Within r²SCAN, an In atom (bonded to 5 O; to 6 O without the defect; 2.26 Å from the defect) at an O vacancy (charge 0; the missing O was bonded to 2 In, 1 Ga and 1 Zn; nearest metals Ga at 1.6 Å, In at 1.9 Å, Zn at 2.0 Å, In at 2.3 Å and In at 3.6 Å) in a-InGaZnO4 obtained at a quenching rate of 270 K ps⁻¹ (remark: such values missed their lab check, which had only other elements; a learned potential made the glass) is found to have a ¹¹⁵In nuclear quadrupole coupling constant (C_Q) of 222 MHz and an EFG asymmetry parameter η of 0.39.

A vacancy–B defect pair (V_N–B_Si) in beta-Si3N4 (space group P63/m, #176) (charge -1, spin 1/2, on the N site with 3 Si at a mean 1.73 Å, about Cs symmetry, nucleus: Si with 3 N at 1.81 to 1.83 Å, with the most spin, mean of 2 alike) was studied in HSE06 (remark: this charge is never the stable one; the isotropic part lacks core polarization), where its ²⁹Si HFC A_xx (principal value of smallest magnitude) equals -937 MHz, its ²⁹Si hyperfine parameter A_2 (principal values ordered by magnitude) equals -945 MHz and its ²⁹Si principal hyperfine coupling constant of largest magnitude equals -1028 MHz.

Within r2SCAN-D4//ωB97X-D3(BJ), the gas-phase dissociation MoOF2 → MoOF + F (remark: not checked against measurements) is found to have a bond dissociation energy at 0 K of 5.61 eV.

Within optB88-vdW//rev-vdW-DF2, I abstraction from adsorbed SiI2OC(CH3)(CHC(CH3)(O)), giving SiIOC(CH3)(CHC(CH3)(O))* + I*, on Co/Si-terminated CoSi(100) (remark: the same calculation in rev-vdW-DF2 missed its lab check; an adsorbate has partly split; only an estimate, as no saddle converged) is found to have an E_TS − E_IS, with the adsorbed reactant as initial state of 0.07 eV.

HfCl4 adsorbed on a full inhibitor layer of acetic acid (bound by AcOH + OH* → C2H3O2* + H2O; 6.7 per nm²), less one molecule per cell, on amorphous HfO2 with 6.7 OH per nm² (1.19 nm² cell, gas at 10 Pa) was studied in transition-state theory on ωB97M-V//r2SCAN+rVV10 (remark: not checked against measurements; one patch of a glass that a learned potential made; with estimated vibrations), where its log10 θ_eq of the intact molecule at 250 °C, neglecting reactions equals 0.0.

Ge incorporated on the Al sublattice in InAl7N8 (space group Cm, #8) (ordered-alloy cell, site 4b, N coordination number 4, mean interatomic distance to these N atoms 1.89 Å) was studied in HSE06, where its nearest-neighbour Ge–N distance, charge state +1 equals 1.84 Å and its off-center displacement of Ge (charge state +1) equals 0.00 Å.

the surface reaction CH3C(CH3)N* + O* ⟶ CH3C(CH2)N* + OH* on the W(110) slab was studied in RPBE//rev-vdW-DF2 (remark: not checked against measurements), where its ΔE_rxn (species adsorbed separately) equals 0.71 eV.

A Ga atom (neighbours O at 1.81, 1.83 and 1.84 Å; H at 1.65 Å; nearest metal Zn at 2.91 Å; 1.65 Å from the defect) at an O vacancy holding one H (charge -1; as H on metal; the missing O was bonded to 1 In, 1 Ga and 2 Zn; nearest metals Zn at 2.0 Å, Ga at 2.0 Å, In at 2.1 Å, Zn at 2.3 Å and Zn at 3.4 Å) in amorphous In-Ga-Zn oxide (In:Ga:Zn = 1:1:2) was studied in LAK ΔSCF on r2SCAN geometries (remark: not checked against measurements; a learned potential made the glass; it may ionize in a larger cell; metals trap two of the electrons, and in HSE06 such forms are almost never as stable as charge +1; without the cell's charged background, about 0.2 eV higher per unit of positive charge), where its Ga 2p XPS binding energy shift vs. the mean over Ga atoms in the defect-free film equals -0.20 eV.